r2SCANh gives LaAgTi₂O₆ (space group #146) a calculated energy gap of 2.9 eV.
harmonic phonons (r2SCAN, with PBEsol+U's Born charges) gives LiTl₂CrF₆ (space group #164) a r2SCAN zero-point vibrational energy of 42.2 meV/atom, a highest lattice vibrational frequency from the r2SCAN meta-GGA of 562 cm^-1, a lowest wavenumber of the cell-doubling phonons calculated with r2SCAN (negative if imaginary) of 18 cm^-1, an upper edge divided by lower edge of the lowest-frequency gap in the r2SCAN phonon spectrum (set to 1 without a gap) of 1.18, a square root of the one-axis MSD of lithium atoms at 0 K calculated with the r²SCAN functional of 0.1027 Å and a centroid of the Li-projected phonon DOS calculated with r2SCAN of 266 cm^-1.